Computed values

formula  space group  system  functional  remark  result  lab value
ordered Si0.5Ge0.5O2  C222_1  -  HSE06 hybrid DFT  doubtful: it includes the strain energy of another functional's geometry  energy of mixing from SiO2 and GeO2 in the P41212 structure 14.88 meV/atom  -
YInN2  P4/mmm  Mg replacing In, substitution level 1/8  DFT (PBE)  -  substitution energy -0.99 eV  -
Si  -  (111) surface plane, 12.6 Å film with H-terminated surfaces  RPBE  -  surface energy relative to the bulk and H2 molecules 0.025 J/m²  -
InS  P6_3/mmc  isolated sheet, 3-layer-thick film  r2SCAN+rVV10  -  mean electron effective mass 0.22 electron masses  -
OsO2  P42/mnm  (001) surface, 6.4 Å film  MACE-MPA-0 (machine-learned potential)  -  surface energy 1.89 J/m²  -
MoC  P6_3/mmc  (10-10) surface plane, t_film = 10.0 Å  DFT (PBE)  -  density of states within about 0.2 eV of the Fermi level 0.397 states/eV per atom  -
Pd5AlI2  -  S replacing I in a sheet, substitution level 1/8  DFT (PBEsol)  doubtful  work function 4.48 eV  -
Cr  Im-3m  (111) surface plane, t_film = 4.1 Å  WC  -  work function 4.02 eV  Cr (Im-3m): work function = 4.44 eV (photoelectric)